DFT results

When InScAl₂O₆ (010) (P2₁/c) (7.7 Å thick) is calculated with MACE-MPA-0 (machine-learned potential), the E_surf is 1.01 J/m2.
We ran DFT (r2SCAN) on the (11-20) surface of In4AlP3Sb2 (R3m) (4.3 Å film) (remark: doubtful: it includes the strain energy of another functional's geometry) and found that its E_surf is 0.47 J/m2.
We ran DFT (r2SCAN) on the (110) surface plane of copper(II) telluride (CuTe) (Fm-3m) (9.5 Å thick) (remark: doubtful: it includes the strain energy of another functional's geometry) and found that its E_surf is 0.53 J/m2.
We ran LDA (VWN) on MnZn (110) (Pm-3m) (10.4 Å thick) (remark: doubtful: it includes the strain energy of another functional's geometry) and found that its E_surf is 2.14 J/m2.
We ran DFT (PBE) on VWSi₄ (100) (C2/m) (7.9 Å thick) and found that its E_surf is 2.25 J/m2.
We ran SevenNet-l3i5 (machine-learned potential) on the (010) surface plane of gudmundite (FeSbS) (5.8 Å thick) and found that its E_surf is 0.71 J/m2.
We ran WC on the (100) surface of D022-TiGa3 (I4/mmm) (7.5 Å film) (remark: doubtful: it includes the strain energy of another functional's geometry) and found that its E_surf is 1.67 J/m2.
We ran DFT (r2SCAN) on the (11-20) surface plane of geikielite (magnesium metatitanate) (5.1 Å thick) (remark: doubtful: it includes the strain energy of another functional's geometry) and found that its E_surf is 1.38 J/m2.
We ran PET-MAD-S 1.6 (machine-learned potential) on the (100) surface of LaNi2Ge2 (I4/mmm) (8.3 Å film) and found that its E_surf is 1.32 J/m2.
When AgAuSn (100) (I4mm) (9.2 Å thick) is calculated with DFT (PBEsol), the E_surf is 0.81 J/m2.
We ran DFT (PBE) on Pb₂SnTiO₆ (100) (I4/m) (11.4 Å thick) and found that its E_surf is 0.78 J/m2.
We ran DFT (PBE) on PtNiSi₂ (100) (Pmn2₁) (5.2 Å thick) (remark: doubtful: it includes the strain energy of another functional's geometry) and found that its E_surf is 1.68 J/m2.
We ran DFT (PBE) on the (11-20) surface of In2Ga2AlSb5 (R3m) (4.5 Å film) and found that its E_surf is 0.32 J/m2.
We ran PET-OMat-S (machine-learned potential) on the (100) surface of Pb2SnSe2Te (Imm2) (4.4 Å film) and found that its E_surf is 0.16 J/m2.
We ran PET-OMat-S (machine-learned potential) on the (100) surface of CoNiCu (Imm2) (6.1 Å film) and found that its E_surf is 2.19 J/m2.
When the (11-20) surface of Hg2ZnS2Se (P3m1) (6.2 Å film) is calculated with MACE-MPA-0+D3(BJ) (machine-learned potential), the E_surf is 0.36 J/m2.